First-principles data

compound & symmetry & system & functional & remark & result \\
\hline
tetragonal Pd$_{5}$BiAs & P4/mmm & neutral point defect Bi$_\text{Pd}$ (11-fold site), 28-site supercell & DFT-HSE06 & - & density of states within about 0.4 eV of the Fermi level 0.411 states/eV per atom \\
Au3InSb2 & Cmcm & - & GAM & - & density of states within about 0.4 eV of the Fermi level 0.377 states/eV per atom \\
tetragonal RhCoP & P4/nmm & (100) slab, thickness t = 19.2 Å & SevenNet-l3i5 (machine-learned potential) & - & surface energy 1.76 J/m² \\
MgInSnBi & - & (110)-oriented slab, ~7 Å thick, indexed on the ordered crystal's axes & HSE03 & doubtful: this k-mesh is coarse for a metal & work function 4.05 eV \\